Simulation summary

amorphous SiO2 with 4.1 OH per nm², tetrakis(dimethylamido)hafnium adsorbed on a full inhibitor layer of 1,2,4-triazole (bound by triazole + OH* → C2H2N3* + H2O; 3.4 per nm²), 1.45 nm² cell | HSE06-D3(BJ)//r2SCAN+rVV10 (remark: not checked against measurements; one patch of a glass that a learned potential made; the slab has a lower form) | molecular adsorption energy (negative if bound): -0.98 eV